Computed values

Q: What does HSE06 + transition-state theory with r²SCAN prefactors give for V_O defect in amorphous InGaZnO$_4$ (remark: a learned potential made the glass; not checked against measurements)?
A: The std. dev. over samples of the defect's diffusion activation energy, q = +2, 100–400 °C is 0.16 eV.

Task: estimate the LAK ΔSCF on r²SCAN geometries result for an O atom (of a hydroxyl; neighbours Ga at 1.92 Å (which has 4 O), Zn at 2.01 Å (4 O); H at 0.985 Å; 0.99 Å from the defect) at interstitial H (charge -1; as a hydroxyl; nearest metals Ga at 2.4 Å, Zn at 2.5 Å, Zn at 2.5 Å, Zn at 2.6 Å and Zn at 3.0 Å) in non-crystalline Ga-Zn oxide of metal composition Ga:Zn = 1:5 (remark: a learned potential made the glass; it may ionize in a larger cell; metals trap two of the electrons, and in HSE06 such forms are almost never as stable as charge +1; includes a lasting rearrangement of the glass; without the cell's charged background, about 0.2 eV higher per unit of positive charge).
Answer: O 1s BE shift vs. mean O BE of the defect-free film 0.92 eV

Task: estimate the scalar-relativistic Hartree-Fock result for an isolated pair of neutral Li and Nb atoms (lowest electronic state found, head-on collision, by centre-of-mass energy) (remark: not checked against measurements).
Answer: turning-point distance for a collision energy of 1000 eV 0.3146 Å and turning-point distance for a collision energy of 3000 eV 0.1804 Å

Q: What does HISS give for interstitial N in α-quartz SiO2 (P3221) (net spin 1 μB at charge 0 and 0 μB at charge -1) (remark: this method missed its lab check)?
A: The acceptor level (0/-) above E$_v$ is 5.63 eV and the acceptor level (0/-) below E$_c$ is 3.35 eV.

Q: What does optB88-vdW//rev-vdW-DF2 give for the reaction N(CH3)3* → CH3N(CH2)CH3* + H* on Mo(110) (remark: the same calculation in rev-vdW-DF2 missed its lab check)?
A: The energy barrier for the surface reaction from the adsorbed initial state is 0.68 eV and the saddle-point energy with respect to the gaseous reactant is -0.56 eV.

Task: estimate the r²SCAN on HSE06 geometries result for a Cu$_{Ti}$ center in rutile (TiO$_2$) (charge -1, spin 1, about D2h symmetry, nucleus: Ti with 6 O at 1.92 to 2.04 Å, 3.52 Å from the atom with the most spin, mean of 4 alike).
Answer: atomic spin population (Voronoi partitioning) 0.002 electrons

Q: What does DFT-PBEsol give for Sc at the Σ11 (113)[1-10] symmetric tilt grain boundary in fcc Ir (one solute atom per 0.86 nm²) (remark: only its sign in r2SCAN was checked against measurements)?
A: The change in ideal work of separation per segregant atom, Rice-Wang thermodynamic model, segregant remaining at its as-fractured site (negative if embrittling) is -0.69 eV.

Task: estimate the DFT-r2SCAN result for the Σ7 (111) twist grain boundary in fcc Al (remark: not checked against measurements).
Answer: work of separation relative to the crystal's relaxed free surfaces 1.59 J/m2 and bulk W$_{sep}$ on the GB planes 1.91 J/m2

Q: What does DD-PBE0 give for O interstitial in an amorphous In-Zn mixed oxide (In:Zn = 1:3 by moles of metal) (at a site where it rests at charge 0 as a peroxide ion, with O bonded to Zn at 2.08 Å, In at 2.27 Å, and O bonded to Zn at 2.02 Å, Zn at 2.02 Å, Zn at 2.05 Å) (remark: a learned potential made the glass; not checked against measurements, and a related check on crystals missed; one site in one model; includes a lasting rearrangement of the glass)?
A: The transition level (0/2-) below E$_c$ is 0.92 eV and the transition level (0/2-) above E$_v$ is 1.72 eV.

Q: What does DFT-HSE06 give for a Si dangling bond (backed by three Si, a centre of the Pb family) near the interface of HfO$_2$ over a SiO$_2$ interfacial layer on Si(110) (0.9 Å inside the Si from interface 4, where its bottom (110) surface meets SiO$_2$) (remark: one site in one model; this method failed its lab check)?
A: The vertical CTL (0 → -1) referenced to the Si VBM is 1.35 eV, the reorganization energy in the final charge state, q = 0 → -1 is 0.32 eV, the vertical CTL (-1 → 0) referenced to the Si VBM is 0.57 eV, the reorganization energy in the final charge state, q = -1 → 0 is 0.46 eV and the ΔQ between the relaxed geometries of charge states 0 and -1 is 3.3 amu^½ Å.

Q: What does transition-state theory on rev-vdW-DF2//r²SCAN+rVV10 give for the etch step *WOF3 + *F → WOF4(g) (the W is an adatom, and takes F from the terrace) on W(110) with a terrace F density of 8.0 per nm² (cell area 1.13 nm²) (remark: not checked against measurements; the products lie above the transition state)?
A: The lg(k/s⁻¹) for passage over the barrier at 25 °C is -2.7, the lg(k/s⁻¹) for passage over the barrier at 250 °C is 3.7 and the lg(k/s⁻¹) for passage over the barrier at 600 °C is 7.1.

Task: estimate the LC-ωPBE-D3(BJ)/SMD//B3LYP-D4 with no outer waters result for the aqueous-phase ligand substitution [Co(H$_2$O)$_6$]²⁺ + C$_3$H$_5$NO$_2$S²⁻ → [Co(C$_3$H$_5$NO$_2$S)(H$_2$O)$_3$] + 3 H$_2$O (ligand, in any protonation state: L-cysteinate) (remark: the same calculation in ωB97M-V/SMD missed its lab check; the method's mean absolute error on like measurements is 8.8 log units).
Answer: base-10 logarithm of the binding constant K at 25 °C 30.3

Q: What does LDA on r²SCAN+rVV10 geometries give for a shorted capacitor of polar (Pca21) Hf0.5Zr0.5O2 (001) between Ti-ended TiN(111) electrodes (8 cation planes thick, ordered alloy, rock-salt TiN strained to fit the film, abrupt single-domain model, polarization counted from cubic fluorite, polarized from bottom to top, with one O moved from the film's outermost layer into the electrode at the bottom interface, one per 79 Å², neutral cell) (remark: not checked against measurements; an electrode reconstructed; the vacancy moved or changed its form; the defect is spread over several sites; an unfinished lab check has two electrodes in the wrong order; the film became distorted at an interface)?
A: The energy cost of moving the O atom from the film into the electrode is 0.43 eV.

Q: What does transition-state theory on optB88-vdW//r²SCAN+rVV10 (no better than guessing on published processes) give for the initial uptake of (cyclopentadienyl)tris(dimethylamido)hafnium with no inhibitor on OH-terminated amorphous WO$_3$ (4.1 groups/nm², a model for natively oxidized W) compared to OH-terminated amorphous SiO$_2$ (4.1 groups/nm²) (under 10 Pa of precursor) (remark: r2SCAN+rVV10 missed its lab check on sticking probabilities; first steps on ideal surfaces, not a film's selectivity; one patch of a glass that a learned potential made; the slab has a lower form; this approach missed its lab check on selectivity; uptake on oxidised W may be too high)?
A: The log10(rate on oxidised W / rate on SiO$_2$) at 150 °C is 0.0, the log10(rate on oxidised W / rate on SiO$_2$) at 250 °C is 0.0 and the log10(rate on oxidised W / rate on SiO$_2$) at 350 °C is 0.0.

Task: estimate the r²SCAN+rVV10 result for single strontium adatom on suspended monolayer InSe without defects (at the relaxed adatom position) (remark: this method missed its lab check).
Answer: magnitude of z relative to the sheet midplane 4.45 Å

Q: What does DFT-r2SCAN give for a B dopant on a Zn site in zinc monoselenide (ZnSe) (defect charge of +1)?
A: The boron–selenium distance for the 4 closest selenium neighbors is 2.13 Å and the spring constant along the B–Se axis for each of the 4 nearest Se atoms is 3.7 eV/Å².

Task: estimate the rev-vdW-DF2 result for H in place of one Al atom in the top plane of the Al/Ni-terminated NiAl(110) surface (H sits at the side of the vacancy, whose formation is included) (remark: this method missed its lab check on pure metals).
Answer: substitution energy (H taken from gaseous ½ H2, Al returned to solid Al) 1.89 eV and segregation energy relative to the equivalent site 4.2 Å below the surface (negative if this site is favored) -0.68 eV

Q: What does r²SCAN + T-matrix and Boltzmann transport give for a Co$_{Ga}$ center in wurtzite GaN (isotropic average, -1 charge state, 3 unpaired spins, electron-phonon scattering not included) (remark: this method missed its lab check on dopants that give free carriers; the defect's scattering is probably a little low; leaves out scattering by the defect's spin or reorientation)?
A: The κ$_L$ at 300 K with 1 × 10¹⁷ defects/cm³ is 240 W/m-K, the phonon heat conductivity for 1 × 10¹⁸ defects per cubic centimetre at 300 K is 240 W/m-K, the κ$_{lat}$(300 K) at a defect concentration of 1×10¹⁹ cm⁻³ is 233 W/m-K, the lattice thermal conductivity at 300 K for a defect concentration of 1 × 10²⁰ cm⁻³ is 189 W/m-K and the 300 K lattice thermal conductivity at a defect density of 1E21 cm-3 is 95.6 W/m-K.

Task: estimate the DFT-r2SCAN result for a Zn atom (bonded to 4 O; to 5 O without the defect; 2.28 Å from the defect) at an O vacancy (charge 0; the missing O was bonded to 3 In and 2 Zn; nearest metals In at 1.5 Å, Zn at 2.2 Å, Zn at 2.3 Å, In at 2.6 Å and In at 2.6 Å) in non-crystalline In-Zn oxide of metal composition In:Zn = 1:5 (remark: not checked against measurements; a learned potential made the glass; with the core hole its sign may differ).
Answer: initial-state Zn 1s binding energy relative to the average for zinc in the defect-free film 0.04 eV and initial-state Zn 1s core-level binding energy shift relative to the same atom in the defect-free structure 0.54 eV

Task: estimate the rev-vdW-DF2 result for an ordered monolayer of the carboxylic acid C12H24O2 (R-COOH → RCOO* + H*, R = undecyl, H* on a surface anion) on clean alpha-Al$_2$O$_3$ (0001) (3.41 molecules/nm², 2 per cell) (remark: not checked against measurements).
Answer: energy of reaction per attached molecule starting from the unfunctionalised substrate and the gas (negative if downhill) -3.12 eV and reaction energy per unit area relative to the uncoated surface and gas-phase molecules (negative = favorable) -10.6 eV/nm²

Task: estimate the LAK + Landauer transport result for the bcc Mo(110) / D022 Al3Hf(112) junction (listed from the bottom up, matched at 12:3 surface cells, strained by up to 0.8%, close-packed rows parallel) (remark: the same calculation in r2SCAN missed its lab check on sharp joins of pure metals; an idealized interface).
Answer: resistance-area product 1.88 fΩ m², mean reflection coefficient for electrons arriving from the bottom Mo layer 72.7 %, R̄ for electrons incident from the upper Al$_3$Hf 39.2 % and G/A (Landauer) 0.2982 ×10¹⁵ S/m²

Q: What does ωB97M-V/SMD//B3LYP-D4 give for the aqueous cleavage of the Ge-O bond of GeF3-OGe(OH)3 (a cluster model of GeO2) by H2O2 (keeping its O-O bond) (3 further explicit waters, etchant at 1 mol/L, associative path) (remark: this method missed its lab check)?
A: The ΔE$_{el}$(TS4, H transfer) vs. separated reactants is -91.0 kJ/mol, the E(adduct INT4) − E(separated reactants) is -106.7 kJ/mol, the electronic energy of the fifth transition state relative to the separated reactants (H transfer) is -92.5 kJ/mol, the electronic energy of INT5 (adduct) relative to the isolated reactants is -83.3 kJ/mol, the electronic energy of the sixth transition state relative to the separated reactants (Ge-O breaks) is -67.1 kJ/mol and the electronic energy of the post-reactive complex measured from the reactants at infinite separation is -95.5 kJ/mol.

Task: estimate the DFT-HSE06 result for a Si atom (bonded to 3 O at 1.62 to 1.67 Å; 0.0 Å from the defect's centre; 4.6 Å into the amorphous SiO2 from the interface at the Si face (0001) of 4H-SiC) at a Si dangling bond (backed by three O) (charge 0; spin moment 1 μB; 4.6 Å into the amorphous SiO2 from the interface at the Si face (0001) of 4H-SiC) in a stack of SiO$_2$ on polar 4H-SiC surfaces (remark: one small model of the interface).
Answer: ground-state Si partial charge from intrinsic atomic orbitals 1.38 e

Q: What does HISS give for the La$_{Hf}$-V$_{O}$ complex in m-HfO$_2$ (O site with Hf coordination number 3 and average bond distance 2.08 Å, supercell moment 1 μB for charge +2, 0 μB for charge +1) (remark: from an extrapolated curve; such values missed their lab check)?
A: The Franck–Condon relaxation energy in charge state +2 after a vertical transition from charge state +1 is 1.35 eV and the S$_{HR}$ in charge state +2, from the geometry of charge state +1 is 45.

Q: What does DFT-r2SCAN give for fcc Cu(110) surface covered by a thin TiN layer quenched from the melt (layer atom density 44 per nm², sample mean (N = 2), simulation cell area 108 Å²) (remark: not checked against measurements; a learned potential made the layer; so thin a layer can crystallize, which makes the result depend on the cell)?
A: The share of surface-reflected electrons that conserve k∥ is 0.27 and the interband reflection probability of electrons is 0.00.

Task: estimate the CCSD(T)//ωB97X-D3(BJ) result for gaseous Al(NMe3) (name: (trimethylamine)aluminium) (remark: not checked against measurements).
Answer: first vertical ionization energy 4.70 eV and AIE 4.63 eV

Task: estimate the LAK + defect scattering theory result for Cu on Pt's site in PtSi (Pnma) (remark: not checked against measurements; the crystal distorts easily, so it may depend on the cell).
Answer: direction-averaged residual resistivity per atomic percent in the dilute limit 16.2 μΩ cm per at.%

Q: What does transition-state theory on r²SCAN+rVV10 give for the reaction N-H* + Ru(dmpd)2 → N-Ru(dmpd)* + Hdmpd (Ru(dmpd)2 = bis(2,4-dimethylpentadienyl)ruthenium) at a full inhibitor layer of acetylacetone (enol) (bound by Hacac + NH2* → C5H7O2* + NH3; 3.4 per nm²) on a-Si$_3$N$_4$ with 4.3 NH$_2$/nm² and 4.3 NH/nm² (A = 1.16 nm², P = 10 Pa) (remark: not checked against measurements; from a constrained structure, not a true saddle; its edge-sharing tetrahedra may be unusually reactive; one patch of a glass that a learned potential made; the slab has a lower form; with estimated vibrations)?
A: The base-10 logarithm of the Arrhenius A factor for reaction from the adsorbed precursor state in s⁻¹ at 250 °C is 12.9 and the log10 of the surface reaction rate constant relative to the adsorbed state, k in s⁻¹, T = 250 °C is -79.7.

Q: What does rev-vdW-DF2 give for MoO$_2$Cl$_2$* dissociation into MoOCl$_2$* and O* on the Si-terminated (112) surface of tetragonal MoSi$_2$ with 8.1 preadsorbed Cl atoms per nm² (A = 1.24 nm²) (remark: this method missed its lab check on clean surfaces' barriers; the surface itself rearranges; the layer rearranges into a higher form than its reference, and a lower one may exist; it may split as it lands; the layer has a lower arrangement that the search missed; may include a further rebuilding of the surface)?
A: The energy barrier for the surface reaction from the adsorbed initial state is 0.30 eV.

Q: What does r²SCAN ΔSCF give for a hydroxyl's O at an O vacancy holding two H (charge +2) in amorphous In-Ga oxide (In:Ga = 1:1) (remark: a learned potential made the glass; some sites aren't minima in HSE06)?
A: The 1σ scatter in ΔE$_B$(O 1s) over 4 sites is 0.13 eV.

Q: What does PBEsol + Landauer transport give for the hcp Ru (10-11)[1-210] symmetrical tilt grain boundary containing Al (substituted for Ru, areal solute concentration 7.6 atoms/nm²) (remark: the same calculation in r2SCAN missed its lab check on pure metals' clean boundaries; may not be converged)?
A: The change in specific resistance relative to the clean grain boundary is 0.26 fΩ m², the resistance-area product is 0.543 fΩ m², the mean probability of electron backscattering at the interface is 46.8 % and the G/A (Landauer) is 0.8612 ×10¹⁵ S/m².

Task: estimate the DFT-r2SCAN result for a C$_{Si}$ center in zinc blende GeSi (ordered model, charge q = 0).
Answer: carbon–germanium distance for the 4 closest germanium neighbors 2.10 Å and spring constant along the C–Ge axis for each of the 4 nearest Ge atoms 5.2 eV/Å²